Calculated properties

| formula | symmetry | method | calculated direct gap Eg^dir [eV] |
|---|---|---|---|
| Al2MnSiO6 | C2, No. 5 | r²SCAN+U | 3.25 |